Relaxed structures from a DFT study of Bi on Si's site next to Se on Si's site in Si (Fd-3m)

They can include metastable forms and reference structures, such as a clean host or a free molecule. Learned potentials proposed many of the starting structures, and made any amorphous part.

A periodic cell (BiSeSi254, net moment 1 μB), relaxed in r2SCAN:
256
Lattice="-10.8885 10.8885 10.8885 10.8885 -10.8885 10.8885 10.8885 10.8885 -10.8885" pbc="T T T"
Si 9.521 9.533 -9.522
Si 10.854 8.157 -8.144
Si 14.94 6.804 -6.794
Si 6.802 9.524 -6.803
Si 9.509 12.256 -6.798
Si 12.121 9.468 -6.677
Si 5.443 5.443 -5.445
Si 10.885 5.44 -5.441
Si 8.159 8.163 -5.438
Si 13.588 8.157 -5.41
Si 10.834 10.907 -5.39
Si 8.155 13.616 -5.438
Si 9.524 4.079 -4.08
Si 6.8 6.802 -4.078
Si 12.244 6.785 -4.061
Si 4.081 9.526 -4.082
Si 9.495 9.525 -4.051
Si 6.801 12.244 -4.081
Si 5.443 2.717 -2.718
Si 10.89 2.723 -2.719
Si 16.331 2.721 -2.723
Si 8.162 5.44 -2.718
Si 13.612 5.432 -2.711
Si 5.44 8.165 -2.719
Si 10.882 8.163 -2.715
Si 2.72 10.887 -2.722
Si 8.145 10.885 -2.701
Si 5.442 13.602 -2.726
Si 4.052 1.372 -1.362
Si 14.971 1.361 -1.361
Si 6.8 4.078 -1.356
Si 12.251 4.077 -1.354
Si 4.081 6.805 -1.36
Si 9.522 6.802 -1.356
Si 1.36 9.527 -1.361
Si 12.247 9.524 -1.358
Si 4.081 12.247 -1.361
Si 9.525 12.244 -1.358
Si 1.363 14.969 -1.364
Si 6.81 14.958 -1.366
Si 4.091 17.611 -1.444
Si 6.792 9.525 -1.348
Si 2.62 18.89 -0.165
Si 10.89 0.001 -0.001
Si 16.331 0 -0.001
Si 21.743 0.022 -0.009
Si 8.162 2.717 0.001
Si 13.61 2.718 0.004
Si 2.7 2.756 -0.009
Si 5.441 5.444 0.003
Si 10.889 5.443 0.001
Si 2.721 8.167 -0.001
Si 8.163 8.165 0.004
Si 0.004 10.888 0.004
Si 5.438 10.889 0.006
Si 10.889 10.885 0.002
Si 2.72 13.608 -0.001
Si 8.17 13.602 0.002
Si 0.005 16.336 0.001
Si 5.452 16.317 -0.008
Si 1.232 1.489 1.302
Si 14.973 -1.362 1.361
Si 6.806 1.372 1.392
Si 12.249 1.359 1.363
Si 17.69 1.363 1.358
Si 4.077 4.089 1.367
Si 9.529 4.082 1.361
Si 14.97 4.084 1.36
Si 1.358 6.808 1.358
Si 6.804 6.805 1.363
Si 12.249 6.805 1.361
Si -1.362 9.529 1.36
Si 4.083 9.526 1.361
Si 9.526 9.526 1.362
Si 1.362 12.249 1.363
Si 6.804 12.247 1.363
Si -1.361 14.969 1.361
Si 4.087 14.966 1.357
Si 1.349 17.693 1.392
Bi 2.858 -0.137 2.586
Si 10.89 -2.723 2.724
Si 16.331 -2.723 2.723
Si 8.178 0.001 2.723
Si 13.61 -0.006 2.716
Si 19.046 0.003 2.725
Si 10.889 2.723 2.722
Si 16.33 2.721 2.719
Si -0.055 2.776 2.741
Si 5.453 2.756 2.744
Si 13.609 5.444 2.721
Si 2.719 5.453 2.725
Si 8.178 5.455 2.72
Si 0 8.168 2.719
Si 5.445 8.167 2.723
Si 10.892 8.17 2.722
Si -2.723 10.889 2.721
Si 2.728 10.889 2.716
Si 8.166 10.887 2.723
Si -0.001 13.609 2.722
Si 5.445 13.608 2.724
Si 2.721 16.32 2.723
Si 14.971 -4.083 4.084
Si 12.249 -1.36 4.082
Si 6.806 -1.33 4.095
Si 14.972 1.348 4.07
Si 9.532 1.365 4.087
Si 1.354 4.101 4.09
Si 6.825 4.105 4.089
Si 12.249 4.083 4.082
Si 17.69 4.085 4.078
Si -1.363 6.809 4.078
Si 4.086 6.808 4.086
Si 9.533 6.812 4.082
Si 1.374 9.527 4.07
Si 6.805 9.527 4.084
Si -1.362 12.25 4.082
Si 4.081 12.249 4.082
Si 9.527 12.248 4.084
Si 1.357 14.966 4.087
Si -1.384 17.674 4.089
Si 4.142 1.489 4.212
Si 5.443 -5.441 5.439
Si 10.889 -5.441 5.445
Si 8.162 -2.721 5.439
Si 13.61 -2.719 5.44
Si 10.889 -0.001 5.445
Si 16.33 -0.003 5.443
Si 8.17 2.725 5.447
Si 13.607 2.7 5.422
Si 10.887 5.447 5.443
Si 16.331 5.44 5.435
Si -2.718 8.168 5.435
Si 2.725 8.168 5.443
Si 8.167 8.167 5.444
Si 13.609 8.165 5.442
Si -5.444 10.89 5.442
Si 0.022 10.891 5.422
Si 5.44 10.888 5.44
Si -2.726 13.611 5.443
Si 2.722 13.609 5.445
Si 8.163 13.609 5.445
Si 5.453 0.022 5.478
Si 2.703 2.776 5.499
Si -0.006 5.455 5.45
Si 5.447 5.451 5.45
Si 9.524 -6.802 6.802
Si 6.8 -4.078 6.801
Si 12.251 -4.077 6.8
Si 4.077 -1.356 6.811
Si 9.529 -1.362 6.805
Si 1.354 1.368 6.823
Si 6.825 1.366 6.828
Si 12.249 1.36 6.806
Si 14.977 4.045 6.768
Si -1.363 4.085 6.807
Si 4.085 4.115 6.837
Si 9.531 4.086 6.809
Si -4.079 6.8 6.792
Si 1.366 6.809 6.807
Si 6.808 6.81 6.81
Si 12.252 6.803 6.803
Si -6.801 9.523 6.8
Si -1.324 9.522 6.768
Si 4.084 9.529 6.806
Si 9.528 9.527 6.803
Si -4.081 12.247 6.803
Si 1.362 12.25 6.806
Si 6.798 12.248 6.8
Si -6.805 14.971 6.803
Si 4.083 14.969 6.805
Si 13.607 5.387 8.11
Si -2.666 10.891 8.11
Si 10.885 -8.163 8.163
Si 8.162 -5.441 8.163
Si 13.612 -5.433 8.154
Si 5.441 -2.72 8.167
Si 10.889 -2.721 8.166
Si 2.719 0.003 8.175
Si 8.178 -0.002 8.177
Si -0.006 2.728 8.177
Si 5.447 2.728 8.173
Si 10.887 2.72 8.17
Si -2.724 5.445 8.168
Si 8.17 5.448 8.17
Si 2.725 5.465 8.187
Si -5.436 8.158 8.151
Si 0.008 8.168 8.162
Si 5.445 8.17 8.17
Si 10.893 8.167 8.17
Si 2.723 10.889 8.167
Si 8.155 10.887 8.154
Si -4 9.519 9.444
Si 6.8 -6.801 9.524
Si 12.244 -6.783 9.508
Si 4.081 -4.083 9.527
Si 9.522 -4.078 9.524
Si 6.804 -1.359 9.527
Si 4.086 1.363 9.53
Si 9.533 1.359 9.534
Si 1.366 4.085 9.531
Si 6.808 4.088 9.533
Si -1.348 6.8 9.523
Si 4.085 6.818 9.541
Si 9.532 6.81 9.533
Si 1.363 9.529 9.528
Si 6.805 9.529 9.528
Si -1.359 12.247 9.525
Si 9.505 12.255 9.508
Si -5.28 10.99 10.724
Si 8.159 -8.16 10.886
Si 5.44 -5.441 10.888
Si 10.882 -5.438 10.886
Si 2.721 -2.723 10.889
Si 8.163 -2.719 10.888
Si 5.445 0 10.889
Si 2.725 2.721 10.891
Si 8.167 2.721 10.889
Si 0.008 5.44 10.89
Si 5.445 5.447 10.892
Si -2.707 8.158 10.88
Si 2.721 8.172 10.895
Si 8.166 8.169 10.891
Se -6.22 8.942 11.664
Si 9.495 -6.774 12.247
Si 6.792 -4.07 12.247
Si 4.083 -1.362 12.248
Si 1.374 1.348 12.249
Si 6.805 1.361 12.25
Si -1.324 4.045 12.244
Si -4.001 6.722 12.242
Si -1.356 9.523 12.245
Si 4.084 4.084 12.251
Si 1.363 6.806 12.251
Si 6.805 6.806 12.252
Si 8.145 -5.424 13.608
Si 5.438 -2.716 13.611
Si 2.728 -0.006 13.611
Si 0.022 2.7 13.614
Si 5.44 2.718 13.611
Si -2.666 5.387 13.614
Si 2.723 5.444 13.612
Si 8.155 5.432 13.609
Si -5.28 8.001 13.713
Si 4.081 -4.083 14.969
Si 1.362 -1.36 14.971
Si 6.804 -1.359 14.969
Si 4.081 1.359 14.971
Si -4.081 4.08 14.969
Si 1.362 4.083 14.972
Si 6.798 4.077 14.97
Si -1.359 6.803 14.969
Si -0.001 -0.001 16.331
Si 2.722 2.723 16.331
Si 1.357 1.365 17.689
Si 2.721 0.001 19.043
Si 1.349 -1.33 20.415
